Simulation summary

We ran r2SCAN+rVV10 on amorphous Sn45Si29Ga26 oxide (remark: a learned potential made the glass) and found that its mass density is 4.828 g/cc, its elastic modulus is 93.4 GPa, its mean cation coordination number is 4.88, its mean bond length is 1.916 angstrom and its energy of formation is -2.11 eV atom⁻¹. We ran r2SCAN+rVV10 on a-Si-Al-B-O-N (cation ratio Si:Al:B = 60:20:20, N/(N+O) = 0.6) (remark: a learned potential made the glass) and found that its mass density is 2.725 g/cc, its elastic modulus is 165 GPa, its mean cation coordination number is 3.84, its mean bond length is 1.691 angstrom and its energy of formation is -1.76 eV atom⁻¹. When amorphous Fe–Co–P alloy (82 at.% Fe, 5 at.% Co and 13 at.% P) is calculated with DFT (r2SCAN) (remark: a learned potential made the glass), the mass density is 7.351 g/cc, the mean coordination number is 12.5, the mean bond length is 2.574 angstrom and the energy of formation is -0.0347 eV atom⁻¹. We ran a learned potential on a-SiYOx (Si:Y = 71:29) and found that its mass density is 3.072 g/cc, its number density of atoms is 70.06 atoms/nm³ and its mean cation coordination number is 4.704. When a-InZnGaWOx (In:Zn:Ga:W = 52:25:13:10) is calculated with r2SCAN+rVV10 (remark: a learned potential made the glass), the mass density is 6.548 g/cc, the elastic modulus is 93.0 GPa, the mean cation coordination number is 5.13, the mean bond length is 2.059 angstrom and the energy of formation is -1.84 eV atom⁻¹. When a-LaHfZrOx (La:Hf:Zr = 39:33:28) is calculated with r2SCAN+rVV10 (remark: a learned potential made the glass), the mass density is 7.086 g/cc, the elastic modulus is 118 GPa, the mean cation coordination number is 6.62, the mean bond length is 2.279 angstrom and the energy of formation is -3.76 eV atom⁻¹. When amorphous Si63Y37 oxynitride with 45% N is calculated with r2SCAN+rVV10 (remark: a learned potential made the glass), the mass density is 3.858 g/cc, the elastic modulus is 133 GPa, the mean cation coordination number is 4.85, the mean bond length is 2.016 angstrom and the energy of formation is -2.42 eV atom⁻¹. When amorphous Ga-doped In2O3 (5 cation % Ga) is calculated with r2SCAN+rVV10 (remark: a learned potential made the glass), the mass density is 6.728 g/cc, the elastic modulus is 103 GPa, the mean cation coordination number is 5.50, the mean bond length is 2.147 angstrom and the energy of formation is -1.78 eV atom⁻¹.